At the r2SCAN + T-matrix and Boltzmann transport level, a Sc-for-Ga substitution (Sc_Ga) in wurtzite GaN (neutral defect, directionally averaged) (remark: this method missed its lab check) shows a lattice thermal conductivity at 300 K (1e17 defects/cm³) of 240 W/(m K), a lattice thermal conductivity at 300 K (1e18 defects/cm³) of 239 W/(m K), a lattice thermal conductivity at 300 K (1e19 defects/cm³) of 230 W/(m K), a lattice thermal conductivity at 300 K (1e20 defects/cm³) of 174 W/(m K) and a lattice thermal conductivity at 300 K (1e21 defects/cm³) of 71.3 W/(m K).
According to HSE06 (partly with r2SCAN force constants) + T-matrix and Boltzmann transport, a Sc-for-C substitution (Sc_C) in 4H-SiC (No. 186) (4H polytype, hexagonal C site, charge state +1, Sc relaxed off-center, resembling a vacancy-interstitial pair, free-carrier scattering neglected, directionally averaged) (remark: the same calculation in r2SCAN missed its lab check on dopants that give free carriers; the defect's scattering is probably a little low; rough, as it's largely extrapolated to long waves; from a small supercell, whose images affect the defect strongly) has a lattice thermal conductivity at 300 K (1e21 defects/cm³) of 76.3 W/(m K).
According to r2SCAN + T-matrix and Boltzmann transport, Ti in an interstitial position (Ti_i) in C (No. 227) (neutral, defect concentration 1 × 10²⁰ cm⁻³) (remark: this method missed its lab check) has a lattice thermal conductivity at 300 K (with only the defect's force-constant change, as if it had no mass) of 711 W/(m K).
At the r2SCAN + T-matrix and Boltzmann transport level, a P-for-O substitution (P_O) in GaInZnO4 (No. 160) (ordered model, O site with 3 Ga and 1 Zn neighbors, q = -1, defect density 1e20 cm⁻³, without phonon-carrier scattering, isotropic average) (remark: this method missed its lab check on dopants that give free carriers; the real, disordered material conducts heat much less well) shows a lattice thermal conductivity at 300 K (with only the defect's mass change) of 24.6 W/(m K).
At the PBEsol (partly with r2SCAN force constants) + T-matrix and Boltzmann transport level, Cu in an interstitial position (Cu_i) in c-In2O3 (charge state +1, free-carrier scattering neglected, defect concentration 1 × 10²⁰ cm⁻³) (remark: the same calculation in r2SCAN missed its lab check on dopants that give free carriers; the defect's scattering is probably a little low; rough, as an atom is too loosely held to be harmonic) shows a lattice thermal conductivity at 300 K (free paths limited by boundaries to 20 nm) of 3.00 W/(m K), a lattice thermal conductivity at 300 K (free paths limited by boundaries to 100 nm) of 4.11 W/(m K) and a lattice thermal conductivity at 300 K (free paths limited by boundaries to 1000 nm) of 5.46 W/(m K).
At the HSE06 (partly with r2SCAN force constants) + T-matrix and Boltzmann transport level, a Si-for-Sb substitution (Si_Sb) in cubic AlSb (-1 charge state, excluding phonon scattering by free carriers) (remark: the same calculation in r2SCAN missed its lab check on dopants that give free carriers; the defect's scattering is probably a little low) shows a lattice thermal conductivity at 300 K (1e17 defects/cm³) of 68.4 W/(m K), a lattice thermal conductivity at 300 K (1e18 defects/cm³) of 66.7 W/(m K), a lattice thermal conductivity at 300 K (1e19 defects/cm³) of 57.0 W/(m K), a lattice thermal conductivity at 300 K (1e20 defects/cm³) of 34.4 W/(m K) and a lattice thermal conductivity at 300 K (1e21 defects/cm³) of 13.4 W/(m K).
At the r2SCAN + T-matrix and Boltzmann transport level, a S-for-N substitution (S_N) in beta-Si3N4 (N site at Wyckoff 2c (3-fold axis), q = +1, without phonon–carrier scattering, defect density 1e20 cm⁻³, orientational average) (remark: this method missed its lab check on dopants that give free carriers; the defect's scattering is probably a little low; this method makes the pure crystal's conductivity far too high) shows a lattice thermal conductivity at 300 K (free paths limited by boundaries to 20 nm) of 19.7 W/(m K), a lattice thermal conductivity at 300 K (free paths limited by boundaries to 100 nm) of 41.7 W/(m K) and a lattice thermal conductivity at 300 K (free paths limited by boundaries to 1000 nm) of 80.0 W/(m K).
At the HSE06 (partly with r2SCAN force constants) + T-matrix and Boltzmann transport level, a P-for-Al substitution (P_Al) in wurtzite AlN (No. 186) (neutral defects, 1 × 10²⁰ cm⁻³, directionally averaged) (remark: the same calculation in r2SCAN missed its lab check) shows a lattice thermal conductivity at 300 K (free paths limited by boundaries to 20 nm) of 27.4 W/(m K), a lattice thermal conductivity at 300 K (free paths limited by boundaries to 100 nm) of 54.7 W/(m K) and a lattice thermal conductivity at 300 K (free paths limited by boundaries to 1000 nm) of 87.0 W/(m K).
At the r2SCAN + T-matrix and Boltzmann transport level, interstitial O in zinc-blende BP (F-43m) (neutral, 1e20 defects/cm³) (remark: this method missed its lab check; rough, as an atom is too loosely held to be harmonic) shows a lattice thermal conductivity at 300 K (free paths limited by boundaries to 20 nm) of 28.8 W/(m K), a lattice thermal conductivity at 300 K (free paths limited by boundaries to 100 nm) of 70.2 W/(m K) and a lattice thermal conductivity at 300 K (free paths limited by boundaries to 1000 nm) of 142 W/(m K).
At the PBEsol (partly with r2SCAN force constants) + T-matrix and Boltzmann transport level, Ti in an interstitial position (Ti_i) in c-Si (defect density 1e20 cm-3, +1 charge state, 3 unpaired spins, electron-phonon scattering not included) (remark: the same calculation in r2SCAN missed its lab check on dopants that give free carriers; leaves out scattering by the defect's spin or reorientation) shows a lattice thermal conductivity at 300 K (free paths limited by boundaries to 20 nm) of 11.5 W/(m K), a lattice thermal conductivity at 300 K (free paths limited by boundaries to 100 nm) of 22.2 W/(m K) and a lattice thermal conductivity at 300 K (free paths limited by boundaries to 1000 nm) of 40.3 W/(m K).
At the HSE06 (partly with r2SCAN force constants) + T-matrix and Boltzmann transport level, interstitial P in zinc-blende GaAs (F-43m) (charge +1, no free-carrier scattering, 1e20 defects/cm³) (remark: the same calculation in r2SCAN missed its lab check on dopants that give free carriers; the defect's scattering is probably a little low; from a small supercell, whose images affect the defect strongly) shows a lattice thermal conductivity at 300 K (free paths limited by boundaries to 20 nm) of 5.19 W/(m K), a lattice thermal conductivity at 300 K (free paths limited by boundaries to 100 nm) of 8.98 W/(m K) and a lattice thermal conductivity at 300 K (free paths limited by boundaries to 1000 nm) of 12.9 W/(m K).
At the r2SCAN + T-matrix and Boltzmann transport level, interstitial H in monoclinic HfO2 (P21/c) (charge -1, no free-carrier scattering, 1e20 defects/cm³, averaged over directions) (remark: this method missed its lab check on dopants that give free carriers; the defect's scattering is probably a little low; the host's anharmonic force constants fit less well than usual) shows a lattice thermal conductivity at 300 K (free paths limited by boundaries to 20 nm) of 4.92 W/(m K), a lattice thermal conductivity at 300 K (free paths limited by boundaries to 100 nm) of 7.44 W/(m K) and a lattice thermal conductivity at 300 K (free paths limited by boundaries to 1000 nm) of 10.2 W/(m K).
At the HSE06 (partly with r2SCAN force constants) + T-matrix and Boltzmann transport level, Zr on Al's site in alpha-Al2O3 (R-3c) (charge +1, no free-carrier scattering, 1e20 defects/cm³) (remark: the same calculation in r2SCAN missed its lab check on dopants that give free carriers; the defect's scattering is probably a little low) shows a lattice thermal conductivity at 300 K (perpendicular to c) of 27.6 W/(m K) and a lattice thermal conductivity at 300 K (along c) of 28.0 W/(m K).
At the r2SCAN + T-matrix and Boltzmann transport level, interstitial H in beta-Ga2O3 (C2/m) (charge +1, no free-carrier scattering, 1e20 defects/cm³, averaged over directions) (remark: this method missed its lab check on dopants that give free carriers; the defect's scattering is probably a little low) shows a lattice thermal conductivity at 300 K (with only the defect's force-constant change, as if it had no mass) of 17.5 W/(m K).
According to HSE06 (partly with r2SCAN force constants) + T-matrix and Boltzmann transport, Si on B's site in BN (F-43m) (charge +1, no free-carrier scattering, 1e20 defects/cm³) (remark: the same calculation in r2SCAN missed its lab check on dopants that give free carriers) has a lattice thermal conductivity at 300 K (with only the defect's mass change) of 576 W/(m K).
According to PBEsol (partly with r2SCAN force constants) + T-matrix and Boltzmann transport, a vanadium-for-In substitution in zinc-blende InP (neutral charge state, spin moment 2 μ_B, defect density 1×10²⁰ cm⁻³) (remark: the same calculation in r2SCAN missed its lab check; leaves out scattering by the defect's spin or reorientation) has a lattice thermal conductivity at 300 K (with only the defect's mass change) of 33.8 W/(m K) and a lattice thermal conductivity at 300 K (with only the defect's force-constant change) of 33.1 W/(m K).
According to PBEsol (partly with r2SCAN force constants) + T-matrix and Boltzmann transport, a S-for-As substitution (S_As) in cubic BAs (+1 charge state, excluding phonon scattering by free carriers) (remark: the same calculation in r2SCAN missed its lab check on dopants that give free carriers) has a lattice thermal conductivity at 300 K (1e17 defects/cm³) of 1240 W/(m K), a lattice thermal conductivity at 300 K (1e18 defects/cm³) of 1150 W/(m K), a lattice thermal conductivity at 300 K (1e19 defects/cm³) of 711 W/(m K), a lattice thermal conductivity at 300 K (1e20 defects/cm³) of 248 W/(m K) and a lattice thermal conductivity at 300 K (1e21 defects/cm³) of 94.5 W/(m K).
At the PBEsol (partly with r2SCAN force constants) + T-matrix and Boltzmann transport level, a S-for-As substitution (S_As) in cubic AlAs (charge state +1, free-carrier scattering neglected, defect concentration 1 × 10²⁰ cm⁻³) (remark: the same calculation in r2SCAN missed its lab check on dopants that give free carriers; the defect's scattering is probably a little low) shows a lattice thermal conductivity at 300 K (with only the defect's force-constant change) of 61.7 W/(m K).